According to r2SCAN, Mg2IrH7 (#166) has a net magnetic moment μ of 0.00 μB/atom.

At the PBE level, BaHg (#221) shows a net magnetic moment μ of 0.00 μB/atom.

At the r2SCAN+rVV10 level, LiB2PS2 (#119) shows a net magnetic moment μ of 0.00 μB/atom.

At the r2SCAN+rVV10 level, chalcopyrite lithium gallium telluride shows a net magnetic moment μ of 0.00 μB/atom.